Simulation summary

r²SCAN run on Ba4InGa3 [Pmm2] finished: magnetization = 0.087 T, spin polarization P at the Fermi energy = -14 %
r²SCAN run on NaLi8NSe3 [Pm-3m, no. 221] finished: theoretical electronic band gap = 2.76 eV
r²SCAN+U run on LiMnCrO4 [Imma, no. 74] finished: B_0 = 141 GPa
r²SCAN run on La3Pt8Sn [R3m, no. 160] finished: theoretical electronic band gap = 0.00 eV
HSE run on Cs2NaCeF6 [Fm-3m] finished: theoretical smallest valence-to-conduction band separation at the same k-point = 4.49 eV
r²SCAN+U run on SrCo2(AsO4)2 [R-3, no. 148] finished: Bader volume averaged over Sr sites = 18.0 Å3, Bader volume averaged over Co sites = 8.7 Å3, Bader volume averaged over As sites = 7.7 Å3, Bader volume averaged over O sites = 13.6 Å3
r²SCAN shifted to the HSE06 gap run on K2Cr4O13 [Pc, no. 7] finished: refractive index n_b at 589 nm = 2.04, real part of the refractive index at 589 nm with the electric field 17° off the a axis = 2.05, n(589 nm) at 20° from c = 2.11
r²SCAN run on Ir3Te4Se2 [C2/m, no. 12] finished: per-atom electron population of the occupied Ir(5d) states = 7.9, occupied Ir 5d band center relative to the Fermi level = -3.25 eV, per-atom electron population of the occupied Te(5s) states = 1.8, occupied Te 5s band center relative to the Fermi level = -12.05 eV, per-atom electron population of the occupied Te(5p) states = 4.0, occupied Te 5p band center relative to the Fermi level = -3.94 eV